Simulation summary

Compound  Space group  Method  Result
CuInS5Zn3  #1  r²SCAN  D_calc 4.39 g/cm^3; E_compound − E_competing phases 11 meV per atom; cohesive energy E_c 3.38 eV per atom
AuCa2Cu9  #25  r²SCAN  volume per atom 15.3 Å3/atom